DFT results

According to DD-PBE0 on HSE06 geometries, Cr incorporated on the Al sublattice (Cr_Al) in aluminium nitride (charge -2, spin 5/2, about C3v symmetry, nucleus: Al with 4 N at 1.87 to 1.90 Å, 5.3 Å from the atom with the most spin, mean of 6 alike) (remark: the isotropic part lacks core polarization) has a ²⁷Al isotropic hyperfine coupling constant of 1.33 MHz and a ²⁷Al anisotropic hyperfine constant b (A∥ = a + 2b) of 0.17 MHz.
According to PBEsol on HSE06 geometries, a complex of C incorporated on the O sublattice and Ga incorporated on the Al sublattice (C_O–Ga_Al) in corundum (aluminium oxide) (charge -1, spin 1/2, about C1 symmetry, nucleus: Al with 5 O at 1.85 to 2.10 Å and 1 C at 1.98 Å, 1.98 Å from the atom with the most spin) (remark: the isotropic part lacks core polarization) has a ²⁷Al isotropic hyperfine coupling constant of 43.7 MHz and a ²⁷Al anisotropic hyperfine constant b (A∥ = a + 2b) of 5.45 MHz.